DFT results

Crystal & Space group & System & Functional & Remark & Result \\
\hline
hexagonal La2O3 & P-3m1 & Ti on La's site, charge 0, spin 1/2, about Cs symmetry, nucleus: La with 7 O at 2.37 to 2.79 Å, 3.95 Å from the atom with the most spin, mean of 2 alike & DD-PBE0 on HSE06 geometries & hardly checked against measurements for such a metal; the isotropic part lacks core polarization & ¹³⁹La Fermi contact hyperfine coupling -2.75 MHz; anisotropic ¹³⁹La hyperfine coupling constant b (A∥ = a + 2b) 0.23 MHz \\
monoclinic O$_2$Zr & - & Mg on the Zr site neighboring Ta on the Zr site, charge -2, spin 1/2, about C1 symmetry, nucleus: Zr with 7 O at 2.06 to 2.28 Å, 3.45 Å from the atom with the most spin & PBEsol on HSE06 geometries & hardly checked against measurements for such a metal; the isotropic part lacks core polarization & anisotropic component (A∥ − A$_{iso}$)/2 of the ⁹¹Zr hyperfine tensor 0.73 MHz \\
polar orthorhombic (Pca21) Hf0.5Zr0.5O2 with Al on 6.25% of the cation sites, Ti on 3.12% of the cation sites and compensating vacancies on 1.56% of the O sites & - & stress-free, one quasi-random Zr15Hf14Al2TiO63 cell, single domain, axis 1 the long one and 3 along the polarization as counted from fluorite & r2SCAN+rVV10 & not checked against measurements & stiffness matrix element C11 309 GPa; stiffness matrix element C22 393 GPa; stiffness matrix element C33 393 GPa; stiffness matrix element C23 133 GPa; stiffness matrix element C13 93 GPa; stiffness matrix element C12 128 GPa \\
germanium (100) surface in the 2×1 reconstruction with one hydrogen atom at each end of every dimer & - & etch step (*Ge)2(*GeH)Ge• + FNO(g) → (*Ge)2(*GeH)GeF + NO(g) (the dangling bond taking F from FNO), 1.28 nm² cell & r2SCAN+rVV10 & - & ZPVE term in ΔE$_r$ (sep. reactants → sep. products) -0.02 eV \\